DFT results

- sigma-9 (114)[1-10] symmetric tilt grain boundary in bcc Mo containing Ni, area per solute atom of 0.84 nm²: DFT (r2SCAN) (remark: not checked against measurements) E_seg^FS (substitutional site in bulk Mo → most stable site on either fracture surface, negative = bound) -1.52 eV